{"formula": "TiZnRhGa", "sg": "I-4m2", "xc": "HSE06", "remark": "doubtful: the gap is so narrow that the bands may be inverted", "conduction-band effective mass [mₑ]": 0.97}
{"formula": "CdGa4P4S", "sg": "R3m", "xc": "RS-DDH", "calculated energy gap [eV]": 2.25}
{"formula": "RhGa3", "sg": "Pm-3m", "xc": "PET-OMat-S (machine-learned potential)", "remark": "without LO-TO splitting", "highest phonon wavenumber at q = 0 (without LO–TO splitting) [1/cm]": 183}
{"formula": "Hf2Ti4CN5", "sg": "P3m1", "xc": "PET-MAD-S 1.6 (machine-learned potential)", "lowest zone-centre optic mode frequency (negative when imaginary) [1/cm]": 88.21}